Calculated properties

| crystal | symmetry | system | theory | result |
|---|---|---|---|---|
| TiNiAgAl | F-43m | at 8 GPa | SevenNet-l3i5 (machine-learned potential) | lowest optical phonon at the zone centre (negative if imaginary) 136.2 cm⁻¹ |
| Rb2ZnSnTe4 | I-42m | - | r2SCAN | lowest optical phonon at the zone centre (negative if imaginary) 47.62 cm⁻¹ |
| YNiAs | P-6m2 | - | LDA | formation energy -1.15 eV/atom |
| MgCdSn2P4 | I-4 | - | BEEF-vdW | mean electron effective mass 0.09 m_e |